Simulation summary

Q: What does DFT-PBE give for ordered Ga0.4Al0.6P0.6As0.4 [R3m] (ε = +2.25% along [0001], all other strain components zero)?
A: The elastic strain energy is 4.929 meV/atom and the σ_uniaxial (tensile > 0) is 3.232 GPa.

Q: What does PET-OMAD-S (machine-learned potential) give for RbYS2 [R-3m] (+2% biaxial strain in the (11-20) plane, other dimensions held)?
A: The elastic strain energy is 6.672 meV/atom and the mean in-plane normal stress in the tension-positive convention is 1.963 GPa.

Q: What does PET-OMAD-S (machine-learned potential) give for Nb3CN2 [C2/m] ((001) plane strained biaxially by -2.25%)?
A: The elastic strain energy is 17.65 meV/atom and the mean in-plane normal stress in the tension-positive convention is -11.15 GPa.

Task: estimate the MACE-MPA-0 (machine-learned potential) result for ZnV2O6 [C2] (+1.5% biaxial strain in the (001) plane).
Answer: elastic strain energy 1.978 meV/atom and mean in-plane normal stress in the tension-positive convention 1.406 GPa

Task: estimate the Tersoff (force field) result for an isolated sheet of Si3C5 (isotropic in-plane strain of +0.8%).
Answer: elastic strain energy 2.767 meV/atom and avg. in-plane σ2D (tension > 0) 2.800 N/m

Task: estimate the SevenNet-0+D3(BJ) (machine-learned potential) result for In2BiSbTe6 [R3m] ((001) plane strained biaxially by +1%).
Answer: elastic strain energy 0.991 meV/atom and mean in-plane normal stress in the tension-positive convention 0.498 GPa

Q: What does DFT-PBEsol give for NaCl-type InSb (-0.5% uniaxial strain parallel to [111])?
A: The elastic strain energy is -0.026 meV/atom and the σ_uniaxial (tensile > 0) is -0.026 GPa.

Task: estimate the Tersoff (force field) result for ordered Ge0.4Si0.6 [C2/m] ((001) plane strained biaxially by +2%).
Answer: elastic strain energy 8.634 meV/atom and mean in-plane normal stress in the tension-positive convention 3.209 GPa

Q: What does bond-order (force field) give for ZB GaAs (-1.5% uniaxial strain parallel to [111])?
A: The elastic strain energy is 1.902 meV/atom and the σ_uniaxial (tensile > 0) is -1.781 GPa.

Q: What does PET-OMat-S (machine-learned potential) give for Ti3Se4 [C2/m] (+4.5% shear strain between [001] and [010])?
A: The elastic strain energy is 4.844 meV/atom and the shearing stress (τ) is 1.747 GPa.

Task: estimate the DFT-PBE result for 2H-ScCuO2 ((0001) plane strained biaxially by -3%).
Answer: elastic strain energy 17.81 meV/atom and mean in-plane normal stress in the tension-positive convention -7.296 GPa

Q: What does PET-MAD-S 1.6 (machine-learned potential) give for ordered GaAs0.2Sb0.8 [R3m] ((10-10) plane strained biaxially by +1%)?
A: The elastic strain energy is 1.899 meV/atom and the mean in-plane normal stress in the tension-positive convention is 1.067 GPa.

Q: What does DFT-PBE give for CdPb3S4 [Pmmm] ((001) plane strained biaxially by +1%)?
A: The elastic strain energy is 1.411 meV/atom and the mean in-plane normal stress in the tension-positive convention is 0.978 GPa.

Task: estimate the PET-MAD-S 1.6 (machine-learned potential) result for Co2MoB4 [Immm] ((010) plane strained biaxially by -1.5%).
Answer: elastic strain energy 7.109 meV/atom and mean in-plane normal stress in the tension-positive convention -9.508 GPa

Task: estimate the r2SCAN+SOC result for KCdSb [P4/nmm] (-1.5% uniaxial strain along [110]).
Answer: elastic strain energy 0.899 meV/atom and σ_uniaxial (tensile > 0) -0.603 GPa

Task: estimate the SevenNet-l3i5 (machine-learned potential) result for ZrTiSiGe [Pm] (-1.6% uniaxial strain along [010]).
Answer: elastic strain energy 1.569 meV/atom and σ_uniaxial (tensile > 0) -1.831 GPa

Q: What does DFT-PBEsol give for ordered Hf0.5Ti0.5Ge [Pmma] (+3.6% (001) biaxial strain, out-of-plane dimension fixed) (remark: doubtful)?
A: The elastic strain energy is 42.33 meV/atom.

Q: What does PET-MAD-S 1.6 (machine-learned potential) give for Cd2SrAs2 [P-3m1] ((0001) plane strained biaxially by +2.4%)?
A: The elastic strain energy is 9.316 meV/atom and the mean in-plane normal stress in the tension-positive convention is 2.317 GPa.

Task: estimate the vdW-DF-cx result for β-GaSe [P63/mmc] (+1.6% biaxial strain in the (0001) plane).
Answer: elastic strain energy 4.385 meV/atom and mean in-plane normal stress in the tension-positive convention 1.593 GPa

Q: What does PET-MAD-S 1.6 (machine-learned potential) give for ordered Mg0.5Zn0.5Se0.25Te0.75 [Pmm2] (under +3.6% shear between [001] and [010])?
A: The elastic strain energy is 3.044 meV/atom and the shearing stress (τ) is 0.896 GPa.

Task: estimate the DFT-PBEsol result for ordered Sn0.25Ge0.75O2 [P2] (ε = +2% along [001], all other strain components zero).
Answer: elastic strain energy 4.379 meV/atom and σ_uniaxial (tensile > 0) 7.540 GPa

Task: estimate the DFT-r2SCAN result for NbZrO4 [P-4m2] ((001) plane strained biaxially by -1.5%).
Answer: elastic strain energy 9.737 meV/atom and mean in-plane normal stress in the tension-positive convention -9.340 GPa

Q: What does PBE+D3(BJ) give for In3Ga5Te3Se5 [P3m1] (+1.6% biaxial strain in the (11-20) plane)?
A: The elastic strain energy is 2.131 meV/atom and the mean in-plane normal stress in the tension-positive convention is 0.826 GPa.

Q: What does DFT-r2SCAN give for Al2InP3 [Pmm2] (+1% uniaxial strain parallel to [010])?
A: The elastic strain energy is 0.842 meV/atom and the σ_uniaxial (tensile > 0) is 1.215 GPa.